Computed values

[hybrid DFT (HSE06)] m-zirconium(IV) oxide, N_O-Ta_Zr complex (remark: N_O–Ta_Zr(+8) may not be converged; N_O–Ta_Zr(+6) may not be converged): (8+/6+) transition level above the valence band = 0.27 eV, (8+/6+) transition level below the conduction band = 4.93 eV
[r2SCAN with HSE06 band edges] CaBa₂F₆ (space group Immm), O_F, site 8l at 0 0.23 0.15: (3+/2+) triple donor level above the valence band = 0.07 eV, (3+/2+) triple donor level below the conduction band = 8.58 eV, (2+/+) double donor level above the valence band = 0.87 eV, (2+/+) double donor level below the conduction band = 7.78 eV, (+/0) donor level above the valence band = 2.22 eV, (+/0) donor level below the conduction band = 6.43 eV